Calculated properties

We ran PBE0 on TiSiO₄ in I4₁md (remark: doubtful: it includes the strain energy of another functional's geometry) and found that its enthalpy of mixing ΔH_mix from the P42/mnm end members TiO₂ and SiO₂ is 85.63 meV per atom.